Compound; System; Theory; Integrated spin density summed over all Ir sites [electrons]; Integrated spin density summed over all O sites [electrons]; Integrated spin density summed over all Si sites [electrons]
alpha-quartz silica; substitutional iridium impurity at the silicon site (IrSi), -1 charge state, S = 1, near-C2 symmetry; HSE06; 1.44; 0.56; 0.01